Computed values

According to r²SCAN+rVV10, the reaction Al(acnac)2* + F* → AlF(acnac)2(g) (acnac = 4-iminopent-2-en-2-olate) at the added Al atom (originally bonded to 5 F) on (01-12) face of α-AlF3 after addition of one AlF3 formula unit (lateral cell area of 1.92 nm²) (remark: not checked against measurements) has an E_des(etch product) of 3.71 eV.
According to RPBE//r²SCAN+rVV10, the reaction Hf(C2H5)* + 3 F* → Hf vacancy + HfF3(C2H5)(g) at a top Hf atom (originally bonded to 6 F) on (-111) HfF4 surface (lateral cell area of 1.78 nm²) (remark: not checked against measurements) has an E_des(etch product) of 0.71 eV.
According to ωB97M-V//r²SCAN+rVV10, the reaction YI2* + F* → Y vacancy + YFI2(g) at a top Y atom (originally bonded to 3 O and 3 F) on fluorinated Y2O3(111) surface of the bixbyite phase at a F coverage of 3.1 nm⁻² (lateral cell area of 1.94 nm²) (remark: not checked against measurements; a state may be metastable) has an E_des(etch product) of 8.86 eV.
At the HSE06-D3(BJ)//r²SCAN+rVV10 level, the reaction HfBr2* + 2 F* → Hf vacancy + HfF2Br2(g) at a top Hf atom (originally bonded to 6 F; already out on the surface, 6.3 Å from its lattice site) on fluorinated monoclinic HfO2(-111), with 18.3 F per nm² (in a rebuilt form of the surface, 1.31 nm² cell) (remark: not checked against measurements; the surface has many rebuilt forms, and lower ones may exist; the surface is metastable, as it has a lower form) shows an E_des(etch product) of 2.67 eV.
According to RPBE//r²SCAN+rVV10, the reaction Sn(tfac)4* + 4 H* (on O) → Sn vacancy holding 4 H + Sn(tfac)4(g) (tfac = trifluoroacetylacetonate) at a top Sn atom (originally bonded to 5 O) on bare rutile-phase SnO2(110) slab (lateral cell area of 1.29 nm²) (remark: not checked against measurements; a state may be metastable; crowded by its periodic images; sensitive to the slab's thickness) has an E_des(etch product) of -2.19 eV.
At the rev-vdW-DF2//r²SCAN+rVV10 level, the reaction Y(acac)3* → Y(acac)3(g) at the added Y atom (originally bonded to 6 F) on YF3(010) with one added YF3 unit (1.66 nm² cell) (remark: not checked against measurements) shows an E_des(etch product) of 1.80 eV.
At the ωB97M-V//r²SCAN+rVV10 level, the reaction Al(THF)2* + 3 F* → Al vacancy + AlF3(THF)2(g) at a top Al atom (originally bonded to 3 F and 3 O) on fluorinated α-Al2O3(0001), with 10.2 F per nm² (in a rebuilt form of the surface, 1.37 nm² cell) (remark: not checked against measurements; a state may be metastable; the surface has many rebuilt forms, and lower ones may exist) shows an E_des(etch product) of 5.02 eV.
At the RPBE//r²SCAN+rVV10 level, the reaction Co(PEt3)* + 2 Cl* → CoCl2(PEt3)(g) at the added Co atom (originally bonded to 4 Cl) on CoCl2(10-14) with one added CoCl2 unit (lateral cell area of 1.49 nm²) (remark: not checked against measurements; another spin state is close in energy; its electronic state is in doubt) shows an E_des(etch product) of 0.45 eV.
According to HSE06-D3(BJ)//r²SCAN+rVV10, the reaction Sc(Me2amd)* + 2 F* → Sc vacancy + ScF2(Me2amd)(g) (Me2amd = N,N'-dimethylacetamidinate) at a top Sc atom (originally bonded to 6 F) on ScF3(100) at its sixfold site (1.62 nm² cell) (remark: not checked against measurements; includes a rearrangement of the surface; the vacancy's form may be peculiar to r2SCAN+rVV10) has an E_des(etch product) of 5.15 eV.
At the ωB97M-V//r²SCAN+rVV10 level, the reaction Zr(N2H4)2* + 4 F* → Zr vacancy + ZrF4(N2H4)2(g) at a top Zr atom (originally bonded to 6 F) on β-ZrF4(100) (1.54 nm² cell) (remark: not checked against measurements; a state may be metastable) shows an E_des(etch product) of 4.33 eV.
According to ωB97M-V//r²SCAN+rVV10, the reaction ZrBr* + 3 F* → Zr vacancy + ZrF3Br(g) at a top Zr atom (originally bonded to 6 F) on ZrF4 in the amorphous phase (lateral cell area of 1.39 nm²) (remark: not checked against measurements; one site of one small amorphous model) has an E_des(etch product) of 2.90 eV.
According to HSE06-D3(BJ)//r²SCAN+rVV10, the reaction TiI2* + 2 F* → Ti vacancy + TiF2I2(g) at a top Ti atom (originally bonded to 4 O and 2 F) on fluorinated anatase TiO2(101) at an F density of 10.3 per nm² (lateral cell area of 1.16 nm²) (remark: not checked against measurements; a state may be metastable) has an E_des(etch product) of 3.78 eV.
According to r²SCAN+rVV10, the reaction Mn(NMe3)2* + 2 Cl* → Mn vacancy + MnCl2(NMe3)2(g) at a top Mn atom (originally bonded to 5 Cl) on MnCl2(10-14) (1.58 nm² cell) (remark: not checked against measurements; a state may be metastable) has an E_des(etch product) of 2.01 eV.
According to rev-vdW-DF2//r²SCAN+rVV10, the reaction Mg(SMe2)* + 2 Cl* → Mg vacancy + MgCl2(SMe2)(g) at a top Mg atom (originally bonded to 5 Cl) on (10-14) MgCl2 surface (lateral cell area of 1.56 nm²) (remark: not checked against measurements) has an E_des(etch product) of 2.98 eV.
According to HSE06-D3(BJ)//r²SCAN+rVV10, the reaction La(OH)3* → La vacancy + La(OH)3(g) at a top La atom (originally bonded to 9 F) on (0001) LaF3 surface (lateral cell area of 1.33 nm²) (remark: not checked against measurements) has an E_des(etch product) of 6.14 eV.
According to HSE06-D3(BJ)//r²SCAN+rVV10, the reaction Ga(acac)2* + F* → Ga vacancy + GaF(acac)2(g) at a top Ga atom (originally bonded to 6 F) on six-coordinated surface site of GaF3(01-12) (lateral cell area of 2.01 nm²) (remark: not checked against measurements; a state may be metastable) has an E_des(etch product) of 4.45 eV.
At the HSE06-D3(BJ)//r²SCAN+rVV10 level, the reaction Sn(tfac)4* → Sn vacancy + Sn(tfac)4(g) (tfac = trifluoroacetylacetonate) at a top Sn atom (originally bonded to 6 F) on (001) SnF4 surface (lateral cell area of 1.65 nm²) (remark: not checked against measurements; a state is an ion pair, not a neutral adsorbed molecule; a state may be metastable) shows an E_des(etch product) of 3.54 eV.
According to rev-vdW-DF2//r²SCAN+rVV10, the reaction Zn(N2H4)* + 2 F* → Zn vacancy + ZnF2(N2H4)(g) at a top Zn atom (originally bonded to 5 F) on (110) ZnF2 surface (lateral cell area of 1.65 nm²) (remark: not checked against measurements) has an E_des(etch product) of 4.25 eV.